Calculated properties

Within r2SCAN, Ag2SnTe2S in Cc is found to have an energy of formation of -0.18 eV/atom. A15 V3Ge in Pm-3n was studied in r2SCAN+rVV10, where its energy of formation equals -0.40 eV/atom. As measured, V3Ge (Pm-3n) has a formation enthalpy of -141.2 kJ/mol, or -0.3659 eV/atom (cubic, 298 K). Within r2SCAN+rVV10, Tm2InTe in Cmcm is found to have an energy of formation of -1.06 eV/atom. Hg2BeTe3 in Cc was studied in r2SCAN+rVV10, where its energy of formation equals -0.24 eV/atom. Within r2SCAN+D4, 1T-platinum(IV) selenide is found to have an energy of formation of -0.45 eV/atom. Within r2SCAN, Sc2PCl2 in P-3m1 is found to have an energy of formation of -2.11 eV/atom. Within r2SCAN+rVV10, AlI3Cl6 in C2/c is found to have an energy of formation of -0.89 eV/atom. AuInSe2 in I-42d was studied in r2SCAN+rVV10, where its energy of formation equals -0.34 eV/atom. Cu31Si4Cl in Pmm2 (NSP calculation) was studied in r2SCAN, where its energy of formation equals 0.02 eV/atom. Within r2SCAN, Pt3GaB in R32 is found to have an energy of formation of -0.45 eV/atom. Within r2SCAN, KCaP in P4/nmm is found to have an energy of formation of -0.97 eV/atom. Within r2SCAN, UGe3 in C2/m is found to have an energy of formation of -0.20 eV/atom. As measured, UGe3 (Pm-3m) has a formation enthalpy of -25.5 kcal/mol (298 K). Within r2SCAN+U+rVV10, LuWO4 in P2/c is found to have an energy of formation of -2.97 eV/atom. Within r2SCAN, Ni6Si2B in P-62m is found to have an energy of formation of -0.47 eV/atom. Within HSE06, HoAgTe2 in P-42_1m is found to have an energy of formation of -1.11 eV/atom. Hf3ZnN in Cmcm was studied in r2SCAN, where its energy of formation equals -1.00 eV/atom.